DFT results

compound & symmetry & functional & remark & energy of mixing from La2AsBi and La2AsSb in the P4/mmm structure [meV/atom] \\
\hline
La6As3Bi2Sb & No. 12 & WC & doubtful: it includes the strain energy of another functional's geometry & -0.130 \\